DFT results

Compound	Symmetry	Case	experimental value	Theory	Remark	Result
RuCo3Ni2	P3m1	(11-20) surface, 3.8 Å film	-	PBEsol	-	net magnetic moment 1.1 μB per atom
SiGe2N4	P21/m, No. 11	neutral germanium-site vacancy (V_Ge) (site 1 of 2), 28-atom cell, chemical potentials of the pure elements	-	PBEsol	-	formation energy 9.4 eV
Al2Ga2Sb3As	R3m, No. 160	-	-	PET-MAD-S 1.6 (machine-learned potential)	-	formation energy -0.3 eV per atom
AlGaIn2N4	P3m1, No. 156	(11-20)-oriented surface, 8.4 Å thin film	-	PBE	-	surface energy 1.2 J/m²
Sn5GeSi2	Cm, No. 8	-	-	GFN1-xTB (tight binding)	-	volume 29 Å³ per atom
PbSn3O8	Cmmm	(010) surface, 10.3 Å film	-	SevenNet-0 (machine-learned potential)	-	surface energy 0.8 J/m²
Ag2Au2PdSb	P-4m2, No. 115	cadmium dopant on a silver site (Cd_Ag) (next to 4 Au and 4 Pd), 25% Cd-doped	-	r2SCAN	-	density of states within about 0.4 eV of the Fermi level 0.400 states/eV per atom
TaHfSe3Te	Pm, No. 6	sulfur dopant on a selenium site (S_Se) (site 4 of 6), 1 out of 12	-	rev-vdW-DF2	-	density of states within about 0.4 eV of the Fermi level 0.414 states/eV per atom
GaP	-	(10-10) film, about 10 Å thick, with Sb for the outermost P	-	AM05	doubtful	density of states within about 0.2 eV of the Fermi level 0.110 states/eV per atom
hcp Ge	P63/mmc, No. 194	(0001)-oriented surface, 10.0 Å thin film	Ge (Fd-3m): surface energy = 1.06 J/m² ({111} implied)	PW91	doubtful: it includes the strain energy of another functional's geometry	surface energy 0.4 J/m²
HfSiO4	I41/amd, No. 141	(110)-oriented surface, 11.6 Å thin film	-	PBE0@PBE	-	computed smallest direct gap 7.159 eV
BiNaS2	Fdd2, No. 43	-	-	PET-MAD-S 1.6 (machine-learned potential)	-	volume 24 Å³ per atom